According to PBEsol on HSE06 geometries, the (Mg_Zn + Zn_Ga) complex in indium gallium zinc oxide [P2/m] (Ga and Zn ordered in rows, charge 0, spin 1/2, about C1 symmetry, nucleus: Mg with 5 O at 1.96 to 2.10 Å, part of the defect, 2.04 Å from the atom with the most spin) has a quadrupole coupling eQVzz/h of ²⁵Mg of 6.48 MHz and a net spin on the atom (in its Voronoi cell) of -0.003 electrons. According to r2SCAN on HSE06 geometries, Vac_Mg in magnesium monoxide (charge 0, spin 1, about D4h symmetry, nucleus: Mg with 6 O at 2.01 to 2.23 Å, 2.23 Å from the atom with the most spin, mean of 2 alike) (remark: HSE06, which gave the structure, may spread the hole too far) has a quadrupole coupling eQVzz/h of ²⁵Mg of 4.59 MHz and a net spin on the atom (in its Voronoi cell) of 0.005 electrons. At the HSE level, the (Mg_Si + Vac_O) complex in alpha-quartz silicon(IV) oxide [P3221] (charge +1, spin 1/2, about C1 symmetry, nucleus: Mg with 3 O at 1.80 to 1.96 Å, part of the defect, 1.96 Å from the atom with the most spin) (remark: HSE06, which gave the structure, may spread the hole too far) shows a quadrupole coupling eQVzz/h of ²⁵Mg of -35.4 MHz, a field-gradient asymmetry η of 0.76, a net spin on the atom (in its Voronoi cell) of -0.007 electrons, a net s spin on the atom (in its PAW sphere) of -0.002 electrons, a net p spin on the atom (in its PAW sphere) of -0.002 electrons and a net d spin on the atom (in its PAW sphere) of -0.001 electrons. At the PBEsol on HSE06 geometries level, Mg_Sn in rutile tin(IV) oxide [P42/mnm] (charge 0, spin 1, about C2v symmetry, nucleus: Mg with 6 O at 2.01 to 2.22 Å, part of the defect, 2.22 Å from the atom with the most spin) (remark: not a gapped ground state in this method) shows a quadrupole coupling eQVzz/h of ²⁵Mg of 5.75 MHz and a net spin on the atom (in its Voronoi cell) of -0.007 electrons. According to PBEsol on HSE06 geometries, the (Mg_Si + H_i) complex in 4H-carborundum [P63mc] (4H polytype, charge +1, spin 1, on the quasi-cubic site of Si, about Cs symmetry, nucleus: Mg with 4 C at 2.10 to 2.16 Å, part of the defect, 2.13 Å from the atom with the most spin) has a quadrupole coupling eQVzz/h of ²⁵Mg of -0.40 MHz and a net spin on the atom (in its Voronoi cell) of 0.073 electrons. According to HSE, the (Mg_Ga + Vac_Ga) complex in gallium mononitride (charge -1, spin 3/2, about C1 symmetry, nucleus: Mg with 4 N at 2.01 to 2.06 Å, part of the defect, 2.01 Å from the atom with the most spin) has a quadrupole coupling eQVzz/h of ²⁵Mg of 4.65 MHz, a field-gradient asymmetry η of 0.26, a net spin on the atom (in its Voronoi cell) of 0.003 electrons, a net s spin on the atom (in its PAW sphere) of -0.002 electrons, a net p spin on the atom (in its PAW sphere) of -0.001 electrons and a net d spin on the atom (in its PAW sphere) of 0.001 electrons.